Computed values

B1 thallium chloride / WC / calculated direct band gap 2.096 eV; vs measured: TlCl (CsCl structure, Pm-3m): smallest direct gap = 3.41 eV (4.2 K, X6+ to X6-)
NbInTlCsTe4 [I222] / PBE0 / calculated direct band gap 2.493 eV
indium arsenate (InAsO4) [Cmcm], on the lattice of InVO4 / HSE06 / calculated direct band gap 3.578 eV
BiYCd2O6 [R3] / GW (G0W0 from r²SCAN) / calculated direct band gap 2.619 eV
Sb2SnSe5 [P1], -0.8% biaxial strain in the (001) plane / GW (G0W0 from HSE06) / calculated direct band gap 2.668 eV
stannite HgCu2SiTe4, +1.6% uniaxial strain along [100] / evGW0@r²SCAN / calculated direct band gap 0.453 eV
KCl2 [I4/mmm] / mBEEF / calculated direct band gap 3.425 eV
ScLuN2 [Cmmm] / r²SCAN / calculated direct band gap 0.239 eV